Computed values

| Formula | Space group | Functional | Result |
|---|---|---|---|
| KTlPdBr<sub>6</sub> | C2 | HSE06 | theoretical direct gap E<sub>g</sub>^dir 2.14 eV; theoretical E<sub>g</sub>^SOC 2.04 eV; theoretical lowest direct energy gap with spin–orbit effects 2.13 eV |
| K<sub>4</sub>AuBr<sub>3</sub> | Cmmm | r²SCAN+rVV10 | CBM effective mass 0.66 m₀ |